Compound, Symmetry, Case, Theory, Remark, Result
Fe5Al8, I-43m, "Co substituting for Fe (12-fold site), 1 in 10", HSE06 hybrid DFT, -, density of states N(E) averaged over approximately EF ± 0.4 eV 0.281 states/eV per atom; spin polarisation in the vicinity of the Fermi level -9.18 %; total spin moment per cell 19 μB; maximum site-projected spin moment 2.644 μB
monoclinic niobium tetratelluride, C2/c, "Pd incorporated on the Nb sublattice, sublattice concentration 1/6", HSE06 hybrid DFT, -, calculated HOMO-LUMO gap 0.000 eV
cubic ordered Sn₀.₅Ge₂Si₀.₅N₄, F4̄3m, "neutral O at an interstitial site, 28 atoms per supercell", DFT (PBEsol), -, calculated largest Eg near the Fermi energy 1.195 eV; calculated HOMO-LUMO gap 1.195 eV
HfNbTi2O8, Pmm2, "N substituting for O (site 8 of 8), 1 in 16", DFT-LDA, doubtful: it includes the strain energy of another functional's geometry, energy of substitution 2.8 eV
tetragonal BaIrSnGe(100) surface, P4/nmm, thickness t = 10.5 Å, PET-MAD-S 1.6 (machine-learned potential), -, surface energy σ 0.7 J/m²
tetragonal HfSnO₄, I4₁/amd, -, r2SCAN meta-GGA, doubtful, directional harmonic mean hole mass ⟨1/mh*⟩⁻¹ 1.640 mₑ
FePd8, I4/mmm, -, SevenNet-l3i5 (machine-learned potential), -, second-order elastic constant C44 93.63 GPa; VRH Poisson's ratio 0.330; longitudinal sound velocity vl (polycrystalline) 4.587 km s⁻¹; transverse wave speed cT in a polycrystalline solid 2.311 km s⁻¹; elastic Debye temperature θD 313.5 K
tetragonal Sc₄Ru₃Pd, P4/mmm, -, r2SCAN+SOC, -, density of states N(E) averaged over approximately EF ± 0.4 eV 0.540 states/eV per atom